Simulation summary

Ag2MgHfO4 (space group C2/c)
functional: PBE
volume per atom: 14.0 A^3/atom

strontium samarium zirconium fluoride (Sr3Sm2Zr4F28) (space group I-42m)
functional: PBE0
formation energy from the elements: -4.05 eV/atom

Na-Sr-In-Sn compound NaSr2InSn2 (space group Pmc21), without spin polarization
functional: PBE
volume per atom: 31.8 A^3/atom

B3 beryllium selenide
functional: derived from diffusion Monte Carlo on cohesion (with LDA's fixed nodes, against r2SCAN)
decrease in E_coh on going to DMC: 0.13 eV/atom

neodymium chromium boride (NdCr2B6) (space group Immm)
functional: PBE
density: 6.11 g cm⁻³
energy above the lowest-energy combination of other phases: 16 meV/atom
N(EF): 0.48 per eV per atom

K2PoO3 (space group Cm)
functional: two-component LDA
defect-free positron lifetime τ_bulk: 201 ps

yttrium rhodium boride (YRhB) (space group Imma)
functional: the learned potential PET-MAD, at its own relaxed structure and not DFT's
volume per atom (ML potential): 15.63 A^3/atom
energy of formation ΔEf from a machine-learned interatomic potential: -0.559 eV/atom
machine-learning force field (MLFF) energy above rival phases: 254 meV/atom

Ce-Gd-Th compound Ce2GdTh5 (space group I4mm)
functional: r2SCAN
net magnetic moment μ: 0.00 μB per atom

barium strontium tantalum oxide (Ba2Sr2Ta2O9) (space group P-3m1)
functional: HSE06
formation energy from the elements: -3.06 eV/atom

Rb2S2 (space group Immm)
functional: HSE06
calculated band gap: 2.76 eV

layered α-lithium aluminate
functional: PBEsol, quasi-harmonic to first order
αL (directional mean, 300 K, PBEsol): 13.1 10⁻⁶/K
average αL (PBEsol, 300–1000 K): 16.1 10⁻⁶/K
thermodynamic Gruneisen parameter γth from PBEsol at T = 300 K: 1.49
thermal pressure coefficient αK_T at 300 K (PBEsol): 5.28 MPa/K
expt.: LiAlO2 (phase not stated): linear thermal expansion coefficient = 12.4 10⁻⁶/K (298 to 1273 K)

Cs-Pd-Pb compound CsPdPb (space group F-43m)
functional: the learned potential PET-MAD, at its own relaxed structure and not DFT's
equilibrium volume predicted by a machine-learned interatomic potential: 33.30 A^3/atom
E_f (MLIP energies, MLIP-relaxed geometries): -0.138 eV/atom
formation energy with respect to competing phases, with relaxations and energies from the same ML interatomic potential: 208 meV/atom

Na2ZrGe2O7 (space group P-1)
functional: PBEsol, at 300 K with vibrations
PBEsol volume at 300 K including vibrational effects: 13.67 A^3/atom

manganese sulfide (MnS3) (space group C2/m)
functional: PBE
net magnetic moment μ: 0.49 μB per atom

LaNiGe2 (space group Cmcm)
functional: the RPA on formation and cohesion (on PBEsol's orbitals)
formation energy in the random phase approximation: -0.78 eV/atom

gallium titanium fluoride (GaTiF6) (space group P-1)
functional: r2SCAN+U
formation energy from the elements: -3.30 eV/atom